{"formula": "Cu2ZnSnS4", "sg": "I-42m", "case": "Nb substituting for Sn, 1 in 4", "xc": "r2SCAN meta-GGA", "unit cell dimension a [Å]": 5.416, "lattice constant c [Å]": 10.74, "⟨d_NN⟩ (dopant site, 4-fold coordination) [Å]": 2.364, "ΔV_atom/V_atom [%]": -0.656}
{"formula": "Zn6S3Se2Te", "sg": "#8", "case": "P substitutional on S (P_{S}) (site 2 of 3), 1-in-9 replacement", "xc": "r2SCAN meta-GGA", "unit cell dimension a [Å]": 14.74, "lattice parameter b [Å]": 3.911, "lattice constant c [Å]": 9.511, "⟨d_NN⟩ (dopant site, 4-fold coordination) [Å]": 2.302, "ΔV_atom/V_atom [%]": -0.131}
{"formula": "ScGeTaO6", "sg": "P42nm", "case": "Cd substituting for Sc, 1 in 4", "xc": "r2SCAN meta-GGA", "unit cell dimension a [Å]": 4.665, "lattice constant c [Å]": 9.182, "⟨d_NN⟩ (dopant site, 6-fold coordination) [Å]": 2.211, "ΔV_atom/V_atom [%]": 1.204}
{"formula": "Sc2MnPd9", "sg": "#123", "xc": "r2SCAN meta-GGA", "unit cell dimension a [Å]": 3.953, "lattice constant c [Å]": 11.85}
{"formula": "CrAl5", "sg": "#15", "case": "Mn substitutional on Cr (Mn_{Cr}), 1-in-6 replacement", "xc": "DFT (PBEsol)", "unit cell dimension a [Å]": 8.354, "lattice parameter b [Å]": 4.824, "lattice constant c [Å]": 9.028, "⟨d_NN⟩ (dopant site, 12-fold coordination) [Å]": 2.719, "ΔV_atom/V_atom [%]": -0.204}
{"formula": "EuAuZn2Ge", "sg": "Fmm2", "xc": "DFT (PBEsol)", "unit cell dimension a [Å]": 5.892, "lattice parameter b [Å]": 5.918, "lattice constant c [Å]": 11.02, "D_calc [g cm⁻³]": 9.544, "⟨d_NN⟩ [Å]": 2.662, "average bond length from Eu to its 16 closest atoms [Å]": 3.335}
{"formula": "RhPt2Cu5", "sg": "I4/mmm", "xc": "r2SCAN meta-GGA", "unit cell dimension a [Å]": 5.381, "lattice constant c [Å]": 7.099, "D_calc [g cm⁻³]": 13.10, "⟨d_NN⟩ [Å]": 2.602, "average bond length from Cu to its 12 closest atoms [Å]": 2.631}
{"formula": "CoFe", "sg": "#164", "case": "Mn substitutional on Co (Mn_{Co}) (site 2 of 3), 1-in-18 replacement", "xc": "r2SCAN meta-GGA", "unit cell dimension a [Å]": 4.015, "lattice constant c [Å]": 9.841, "⟨d_NN⟩ (dopant site, 14-fold coordination) [Å]": 2.639, "ΔV_atom/V_atom [%]": 0.524}
{"formula": "Ti5In4", "case": "(110)-oriented slab, thickness: approx. 7 Å", "xc": "DFT (PBEsol)", "unit cell dimension a [Å]": 3.272, "lattice parameter b [Å]": 14.27, "⟨d_NN⟩ [Å]": 2.847, "distance between the outermost atomic planes [Å]": 5.329}
{"formula": "SrSn2Se3", "case": "(010)-oriented slab, ~11 Å thick, indexed on the ordered crystal's axes", "xc": "DFT (PBEsol)", "unit cell dimension a [Å]": 4.018, "lattice parameter b [Å]": 7.404, "⟨d_NN⟩ [Å]": 2.838, "distance between the outermost atomic planes [Å]": 9.519}
{"formula": "Cd4HgSeTe4", "sg": "#8", "xc": "DFT (PBEsol)", "unit cell dimension a [Å]": 7.832, "lattice parameter b [Å]": 4.540, "lattice constant c [Å]": 18.61, "D_calc [g cm⁻³]": 6.280, "⟨d_NN⟩ [Å]": 2.751, "average bond length from Cd to its 4 closest atoms [Å]": 2.766}
{"formula": "AuIn", "sg": "Cmcm", "xc": "r2SCAN meta-GGA", "unit cell dimension a [Å]": 3.710, "lattice parameter b [Å]": 10.75, "lattice constant c [Å]": 4.231, "D_calc [g cm⁻³]": 12.27, "⟨d_NN⟩ [Å]": 2.812, "minimum interatomic distance [Å]": 2.812}